[r2SCAN] LaAg6Al6 [C2/m], point defect V(Ag)[0] (site 1 of 3), 26-atom supercell: D(E) averaged from about 0.4 eV below to about 0.4 eV above E_F = 0.300 states/eV per atom
[HSE03] Nb6MoCr [I4/mmm]: D(E) averaged from about 0.4 eV below to about 0.4 eV above E_F = 0.970 states/eV per atom
[PBEsol] MgTiIrPt [I-4m2], Pd substituting for Pt, 1 in 8 (remark: doubtful: the average over energy may be far from the value at the Fermi level itself, and can even change the other way): D(E) averaged from about 0.4 eV below to about 0.4 eV above E_F = 0.384 states/eV per atom
[HSE06] La4BiAsPTe [P2/m]: D(E) averaged from about 0.4 eV below to about 0.4 eV above E_F = 0.280 states/eV per atom, E_mix (ref. La4BiAs2Te and La4BiP2Te, both P2/m) = 0.281 meV per atom